Simulation summary

monoclinic CrTeSe<sub>4</sub> [C2/m, No. 12], at 300 K
functional: r2SCAN+rVV10
frequency ω at which the normalized cumulative κ<sub>L</sub> reaches 50%: 49 1/cm
frequency ω at which the normalized cumulative κ<sub>L</sub> reaches 90%: 99 1/cm